Computed values

When an Al_Ga center (5-fold site) in Ga3K (No. 22) (1/18 substitution) is calculated with SevenNet-0 (machine-learned potential), the energy of substitution is 0.18 eV. When a neutral Hg vacancy in Cs2K2HgAs2 (R-3m) (28-atom cell, from the pure elements) is calculated with HSE06 (remark: doubtful: it includes the strain energy of another functional's geometry), the formation enthalpy is 1.80 eV.